First-principles data

We ran r2SCAN+rVV10//rev-vdW-DF2 on decomposition of surface-bound SiF to F* and Si* on Si-terminated NiSi2 (111) (remark: not checked against measurements) and found that its Δ_rE for separately adsorbed species is -0.65 eV.
When formation of cyclo[CH2CH2CH2CHCH]* and H* from cyclo[CH2CH2CH2CH2CH]* on the Ti5Si3(0001) facet with Si/Ti termination is calculated with RPBE//rev-vdW-DF2 (remark: not checked against measurements; its magnetic state may differ from rev-vdW-DF2's; the program warned about an electronic state), the Δ_rE for separately adsorbed species is -0.56 eV.